Calculated properties

Calculations on Gd-substituted SrZrO3 perovskite (2 Gd replacing Sr, 1 Sr vacancy, 8-f.u. cell) (most stable configuration found, fully relaxed, Pm symmetry, pseudocubic a ≤ b ≤ c, clamped single-domain values at 0 K) with DFT-PBEsol (remark: not checked against measurements; the cell is polar, so this may be a frozen ferroelectric's response) yield a large-signal permittivity along a over ±1 MV/cm of 32.5, a dielectric polarisation induced along a by a 1 MV cm⁻¹ field in the lower-permittivity sense of 2.76 μC/cm², an a-axis stored energy density U at 1 MV/cm for the stiffer polarity of 1.38 J/cm³, a ΔPa at E = 1 MV/cm (softer polarity) of 2.82 μC/cm² and an energy storage density at 1 MV/cm along the a axis, in the softer sense of 1.41 J/cm³. Calculations on the reaction O-SiH2(NHtBu)* + OH → O-SiH(NHtBu)(OH)* + H (ligand's substitution by a radical; following O-H* + SiH2(NHtBu)2 → O-SiH2(NHtBu)* + tBuNH2; the grafted Si is bonded to one O of the surface) on α-cristobalite SiO2(101) with 4.9 single silanols per nm² (1.63 nm² cell) with RPBE//r2SCAN+rVV10 (remark: not checked against measurements; other bonds change too) yield a net reaction energy including product desorption, from separated reactants to separated products of 0.01 eV. Calculations on V_Ga near the interface of SiO2 on the polar faces of GaN (3.9 Å into the GaN from interface 2, the N face, (000-1), of GaN against SiO2, at a site bonded to 4 N, Fermi level at the VBM of GaN, against α-Ga) with HISS (remark: one site in one model; a hybrid's energy for a metal is a doubtful reference; not checked against measurements) yield a formation energy for a defect charge of 0 of 7.92 eV, a formation energy for a defect charge of -1 of 9.61 eV and a formation energy for a defect charge of -2 of 11.82 eV. Calculations on polar orthorhombic (Pca21) HfO2 with Y on 6.25% of the cation sites and compensating vacancies on 1.56% of the O sites ((111) film at 0% biaxial strain, one quasi-random Hf30Y2O63 cell, uniform polarization reversal through the tetragonal structure) with r2SCAN+rVV10 (remark: this method missed its lab check; real films switch at far lower fields) yield an intrinsic coercive field from max. dE/dP along the path, forward switching of 14.7 MV/cm and an intrinsic coercive field from the maximum slope of the switching path, backward of 13.5 MV/cm. Calculations on an iron interstitial defect (Fe_i) in theta-alumina in C2/m (at the lowest point of the migration energy curve) with DFT-HSE06 (remark: a rival form or path lies close; not checked against measurements) yield a relaxation volume ΔV_rel of the +3 charge state, Fermi energy at the valence band edge of 16.5 Å3 and a relaxation volume of the defect with charge +3, electron chemical potential at the CBM of 38.3 Å3. With rev-vdW-DF2, we obtain for the reaction Al(CH3CH(CH2)CH3)2(iPr-amd)* → Al(CH3CH(CH2)CH3)(iPr-amd)* + CH3CH(CH2)CH3* on Al/Cu-terminated η2-CuAl(001) (axes b < c < a) (iPr-amd: N,N'-diisopropylacetamidinate) (remark: this method missed its lab check) an activation energy (Ea) relative to the adsorbed reactant state of 0.24 eV and an ETS − E(gas-phase reactant) of -1.12 eV. Calculations on the reaction Cu(P(CH3)3)(acac)* → Cu(P(CH3)3)* + acac* on Al-terminated θ-CuAl2(001) precovered with 21.9 Cu per nm² (1.83 nm² cell, acac: acetylacetonate) with optB88-vdW//rev-vdW-DF2 (remark: the same calculation in rev-vdW-DF2 missed its lab check on clean surfaces' barriers; the saddle has no imaginary mode on a rigid slab; the surface itself rearranges; counts from the reactant's rearranged layer; the layer is metastable) yield an ETS − E(gas-phase reactant) of -2.55 eV. Calculations on the band of the antisymmetric Hf-O stretch of O bonded to three Hf (the 2nd highest in wavenumber of 3 such; one mode per cell) at the reacting site after the step O-H* + O-HfCl3* → (O)2HfCl2* + HCl (earlier: HfCl4 binds at O-H and loses Cl as HCl; one surface proton had also moved) on hydroxylated (001) surface of monoclinic HfO2 with 7.6 bridging OH groups per nm² (in-plane cell area of 1.1 nm²) with DFT-PBEsol (remark: not checked against measurements; the product may have lower forms) yield an integrated IR absorption intensity per cell, polarised along the surface normal of 1.3 km/mol.